With DFT-r2SCAN, we obtain for Bi substituting for Si in Ti2SiN (P63/mmc) (1 in 8) a density of states within about 0.4 eV of the Fermi level of 0.495 states/eV per atom. Calculations on neutral antisite Mo on the Na sublattice (Mo_Na) in Na2MoF6 (P-31m) (simulation box of 27 atoms) with DFT-PBEsol yield a density of states within about 0.4 eV of the Fermi level of 0.366 states/eV per atom, a spin polarisation near the Fermi level of 99.89 %, a net spin moment of the cell of 11 μB and a largest spin moment on one atom of 1.961 μB. Calculations on a neutral S monovacancy (V_S) (site 3 of 4) in ZrTaMo2S8 (P-6m2) (simulation box of 36 atoms) with r²SCAN+rVV10 (remark: doubtful: the cells may differ in a second way, such as a distortion that only some of them made, so their differences needn't come from the stated change) yield a density of states within about 0.4 eV of the Fermi level of 0.354 states/eV per atom. With DFT (LDA), we obtain for a substitutional In impurity at the Ge site (In_Ge) in TiMoSiGe (Pmm2) (site fraction 1/8) a density of states within about 0.4 eV of the Fermi level of 0.727 states/eV per atom.